Calculated properties

HfSeTe, sheet; DFT (PBE); lattice parameter a: 3.860 angstrom; average nearest-neighbour interatomic distance: 2.755 angstrom; thickness between the outermost atoms: 3.354 angstrom; mean interatomic distance between hafnium and its 6 nearest neighbouring atoms: 2.793 angstrom
CdHgZnS3 (space group P3m1); DFT (PBE); lattice parameter a: 4.086 angstrom; cell length c: 10.08 angstrom
GeSi₂N₄ (space group P2₁/m, no. 11), Ce_Si center (site 1 of 2), site fraction 1/8; DFT (PBEsol); lattice parameter a: 8.063 angstrom; b-axis length: 3.042 angstrom; cell length c: 7.902 angstrom; average nearest-neighbor distance at the 4-coordinate dopant site: 2.109 angstrom; change in cell volume per atom: 6.591 %
HfPtS2Se2 (space group Imm2); DFT (PBE); lattice parameter a: 7.400 angstrom; b-axis length: 7.534 angstrom; cell length c: 9.944 angstrom; density ρ: 7.136 g cm⁻³; average nearest-neighbour interatomic distance: 2.484 angstrom; separation of the closest pair of atoms: 2.449 angstrom
BiSb₃Se₂Te₄ (space group Cm, no. 8); PBE+D3(BJ); lattice parameter a: 19.91 angstrom; b-axis length: 4.224 angstrom; cell length c: 7.290 angstrom; density ρ: 6.798 g cm⁻³; average nearest-neighbour interatomic distance: 2.902 angstrom; ∠(a, c) of the conventional cell: 98.08 degrees
Pb₄SnSe₅ (space group R3̄m, no. 166); DFT (PBE); lattice parameter a: 4.375 angstrom; cell length c: 53.60 angstrom; density ρ: 7.528 g cm⁻³; average nearest-neighbour interatomic distance: 3.086 angstrom; separation of the closest pair of atoms: 3.047 angstrom
ordered Mg₀.₅Zn₀.₅O (space group P4̄m2, no. 115), Sb_Mg center, site fraction 1/8; DFT-LDA; lattice parameter a: 3.257 angstrom; cell length c: 4.484 angstrom; average nearest-neighbor distance at the 4-coordinate dopant site: 2.162 angstrom; change in cell volume per atom: 3.855 %
CuPt-ordered InAs₀.₅Sb₀.₅, Se_Sb center, site fraction 1/7; DFT (r2SCAN); lattice parameter a: 4.480 angstrom; cell length c: 21.94 angstrom; average nearest-neighbor distance at the 4-coordinate dopant site: 2.773 angstrom; change in cell volume per atom: -0.219 %